crystal	space group	system	method	result
MnTiBr₅	No. 12	double counting: following, kelvin: 600	PBEsol+DMFT at 600 K, paramagnetic	paramagnetic DFT+DMFT gap 0.5 eV; largest screened local moment along one axis from paramagnetic DMFT 4.8 μB
Li₂FeVO₄	No. 44	-	HSE	V/N 8.8 Å³/atom
ScNi₂H₆	No. 191	nonmagnetic calculation	r²SCAN	calculated bandgap energy 0.00 eV
matlockite-type barium fluoroiodide	-	-	G0W0 from r2SCAN (with r2SCAN's spin-orbit coupling added)	calculated G0W0+SOC direct band gap 6.02 eV; calculated direct QP gap minus fundamental QP gap (G_0W_0, SOC included) 0.00 eV
NiPdPtGe	No. 69	-	r²SCAN	shear modulus μ 62.1 GPa; E 169 GPa
CsCd₂Cl₅	No. 164	-	HSEsol	V/N 28.4 Å³/atom
Ru₄Pt₄Sb	No. 51	-	r²SCAN	V/N 15.9 Å³/atom
dibarium ferrite (Ba₂Fe₂O₅)	No. 5	-	r²SCAN	magnetic moment 0.00 μB per atom
Ba₂MnNbO₆	No. 139	-	r2SCAN+rVV10	mass per unit volume 6.48 g/cc; energy above the lowest-energy combination of other phases -1 meV atom⁻¹; cohesive energy per atom 6.21 eV/atom
RbAgSe	No. 129	-	r²SCAN	mass per unit volume 5.33 g/cc; energy above the lowest-energy combination of other phases 15 meV atom⁻¹; cohesive energy per atom 2.83 eV/atom
La₂MgFeO₆	No. 87	-	GGA-PBE	magnetic moment 0.20 μB per atom
SrNb2O6	Amm2	element: Li	r²SCAN	calculated E_g after Li filling 0.00 eV
AuMo₃SeI₅	No. 2	-	r²SCAN	V/N 34.2 Å³/atom
Mg₂Ru₄IrSi₃	No. 160	-	r²SCAN	V/N 13.0 Å³/atom
H₂Cl₂O₅	No. 8	-	r2SCAN+D4	heat of formation -0.24 eV/atom
Cs₂PdI₂Br₄	No. 139	-	r2SCAN+rVV10	heat of formation -1.12 eV/atom
ScCoSi	No. 62	-	GGA-PBE	V/N 14.6 Å³/atom
MnPtO₄	No. 65	-	r²SCAN	heat of formation -1.29 eV/atom
CsYbBr₃	No. 221	-	r²SCAN	heat of formation -2.18 eV/atom
NaErTe₂	No. 166	-	optB86b-vdW	mass per unit volume 6.04 g/cc
LuBS3	Pna21	-	r²SCAN	heat of formation -1.34 eV/atom
BaBe2N2	Pmc21	-	r2SCAN+rVV10	V/N 13.9 Å³/atom
LuZrAs	P4/nmm	-	GGA-PBE	heat of formation -0.92 eV/atom
Cu2Cl3	Imm2	-	r2SCAN+rVV10	heat of formation -0.72 eV/atom